First-principles data

Formula	Symmetry	Case	Theory	Remark	Result	lab value
HfTi₄N₄	I4/m	-	PBEsol	-	incompressibility 249 GPa	-
In₂Ga₃P₂Sb₃	Cm	neutral P monovacancy (next to 3 Ga and 1 In), pure-element reservoirs, 30-atom supercell	r2SCAN+D3(BJ)+SOC	doubtful	ΔEf 2.5 eV	-
SrCaO₆	C2	-	r2SCAN	-	volume 13 Å³/atom	-
TiSnTaSe₆	P3m1	P atom occupying a Se lattice site (site 6 of 6), 1 out of 24	r2SCAN+D3(BJ)	doubtful	substitution energy 0.9 eV	-
Sc₂ZrN₃	P3̄m1	-	PET-MAD-S 1.6 (machine-learned potential)	-	volume 12 Å³/atom	-
ZnW₁₇N₁₈	R3m	-	r2SCAN	-	lattice parameter along the a axis 8.555 Å; c-axis length 17.36 Å	-
CaAu2GaAl	-	(100) film, about 8 Å thick, with Mg for the outermost Al	HSEsol+SOC	-	near-Fermi-level density of states (DOS, window half-width ≈ 0.2 eV) 0.449 states/eV per atom	-
Fe5Co4Si3	Imm2	-	PBEsol	-	longitudinal sound velocity vl (polycrystalline) 7.072 km/s; transverse elastic wave velocity in the polycrystal 3.785 km/s; Debye temperature from elastic constants 572.3 K	-
Cs₂AuBr₇	I4/mmm	-	r2SCAN	-	formation energy per atom -1.1 eV/atom	-
InAlN₂	Pm	C atom occupying a N lattice site (site 2 of 8), 12.5% C doping	PBEsol	-	calculated max. energy gap near EF 0.211 eV; calculated HOMO-LUMO energy gap ΔEHL 0.000 eV	Al0.5In0.5N (alloy, wurtzite, P63mc): optical gap 2.56 eV (film, sputtered on sapphire, degenerate n-type 10^20-10^21 cm-3, Burstein-Moss shifted)
NbRh	P4/mmm	Pd atom occupying a Rh lattice site, 25% Pd doping	r2SCAN	-	lattice parameter along the a axis 2.832 Å; c-axis length 3.920 Å; mean distance between the dopant and its 12 nearest neighbours 2.812 Å; relative change in volume per atom 0.561 %	-
KHS	Pmc2₁	-	GW (G0W0 from HSE06)	-	calculated bandgap 6.0 eV	-
MgNi₄P₂	R3̄m	-	r2SCAN+rVV10	-	formation energy per atom -0.5 eV/atom	-
Yb₃Ag₂HgGe₃	Amm2	-	r2SCAN	-	incompressibility 73 GPa	-
La₆CO₅	C2/m	(010)-oriented surface, slab thickness = 10.9 Å	HISS	doubtful: it includes the strain energy of another functional's geometry	surface energy 1.1 J m⁻²	-
RbKAuP	P21/m	-	r2SCAN	-	lattice parameter along the a axis 6.155 Å; b-axis lattice constant 6.315 Å; c-axis length 6.392 Å	-
Hg2Zn2SeTe3	P3m1	(11-20) surface, 6.6 Å film	r2SCAN	-	average nearest-neighbor distance 2.614 Å; height difference between the highest and lowest nuclei in the film 5.059 Å; smallest interatomic separation 2.575 Å	-
BaRuRhP₂	I4̄m2	(100)-oriented surface, slab thickness = 5.9 Å	r2SCAN	-	surface energy 1.5 J m⁻²	-
Hf₅S₃Se₅Te₂	P3m1	I atom occupying a Se lattice site (site 2 of 5), 1 out of 15	rVV10	-	substitution energy 0.4 eV	-
Cd₂HgS₃	P3m1	(112̄0)-oriented surface, slab thickness = 4.1 Å	PBE0@PBE	-	calculated bandgap 3.4 eV	-
VF₃	Pm3̄m	neutral native F interstitial, 32-atom simulation cell	r2SCAN	doubtful	near-Fermi-level density of states (DOS, window half-width ≈ 0.4 eV) 0.708 states/eV per atom	-
Hf₂Zr₂SnS₁₀	C2/m	nanosheet, 2 monolayers	HISS	-	CBM depth below vacuum 5.4 eV	-
HfTiTe₄	P3̄m1	As atom occupying a Te lattice site (site 2 of 4), 1 out of 24	PET-OMat-S (machine-learned potential)	doubtful: it includes the strain energy of another functional's geometry	substitution energy 0.7 eV	-
Ba₂Ag₃Al₄Sn	P4̄m2	neutral antisite Ag on the Al sublattice (site 2 of 3), pure-element reservoirs, 30-atom supercell	r2SCAN+SOC	doubtful: it includes the strain energy of another functional's geometry	ΔEf 0.2 eV	-